crystal  symmetry  case  method  remark  surface energy γ [J/m^2]
hexagonal intermetallic Ni2Ga  P6_3/mmc  (10-13) face, NM calculation  r2SCAN meta-GGA  -  1.89
rhombohedral rubidium strontium iodide Rb4SrI6  R-3c  (12-32) face  r2SCAN+rVV10  -  0.22
tetragonal ordered TiGa0.5Al0.5  P4/mmm  (100) face  r2SCAN meta-GGA  -  1.70
hexagonal yttrium palladium arsenide Y2PdAs2  P6_3mc  (11-28) face  r2SCAN meta-GGA  -  1.12
triclinic FeGeSi30  P1  (110) face, NM calculation  r2SCAN meta-GGA  may be polar  1.49
orthorhombic yttrium indium selenide Y2InSe  Cmcm  (101) face  r2SCAN+rVV10  -  0.90
monoclinic ordered Hf2.5Zr0.5C2  C2/m  (11-2) face  r2SCAN meta-GGA  -  1.87
K6MgO4  P63mc  (10-10) surface  r2SCAN meta-GGA  -  0.31
tetragonal Cu3AsTe4  I-42m  (110) face  r2SCAN+rVV10  -  0.46
Hg2TeS  Cm  (11-3) surface  r2SCAN+rVV10  -  0.29
orthorhombic intermetallic La3Sn4  Cmcm  (001) face  DFT (PBEsol)  -  0.78
cubic scandium lead carbide Sc3PbC  Pm-3m  (100) face  r2SCAN meta-GGA  -  1.28
Y4Se3S2  C2/m  (101) surface  DFT (PBEsol)  -  0.55
monoclinic ordered Mg0.5Cd0.5Te0.75Se0.25  C2  (30-1) face  r2SCAN+rVV10  -  0.45
L12 LuAl3  Pm-3m  (211) surface  r2SCAN meta-GGA  -  1.42
monoclinic silver mercury bromide AgHgBr3  P2_1/m  (11-2) face  r2SCAN+D4  perhaps lowered by a distortion  0.19
tetragonal intermetallic HfGa2  I4_1/amd  (118) face  r2SCAN meta-GGA  -  1.42
orthorhombic yttrium germanide Y3Ge5  Fdd2  (101) face  r2SCAN meta-GGA  -  0.86
chalcopyrite AgInS2  -  (110) face  r2SCAN+rVV10  -  0.56
rhombohedral Ba3(AsO4)2  R-3m  (0001) face  r2SCAN meta-GGA  -  0.51
monoclinic tin telluride Sn2Te5  C2/m  (10-1) face  r2SCAN meta-GGA  -  0.15
hexagonal intermetallic HoNiAl  P-62m  (11-20) face, NM calculation  r2SCAN meta-GGA  -  1.54
Ba3Sn2  P4/mbm  (201) surface  r2SCAN meta-GGA  -  0.47
cubic ruthenium telluride RuTe2  Pa-3  (100) face  r2SCAN+rVV10  -  1.14
monoclinic intermetallic Ni2Rh3  C2/m  (110) face  r2SCAN meta-GGA  -  2.44
tetragonal calcium lanthanum nitride CaLa4N4  I4/m  (101) face  DFT (PBEsol)  -  0.70
monoclinic Ag2HgGeSe2S2  Pc  (110) face  r2SCAN meta-GGA  -  0.21
cubic intermetallic V6ReGa  Pm-3  (211) face  r2SCAN meta-GGA  -  2.98
Cr2B  Fddd  (133) surface  r2SCAN meta-GGA  -  3.16
monoclinic barium platinum tin oxide Ba4PtSn11O16  Pm  (101) face  r2SCAN meta-GGA  -  0.40
hexagonal intermetallic LuPt2Cu3  P6/mmm  (20-21) face  r2SCAN+rVV10  -  1.98
monoclinic hafnium zirconium cobalt arsenide HfZrCoAs  P2_1/m  (100) face  r2SCAN meta-GGA  -  1.58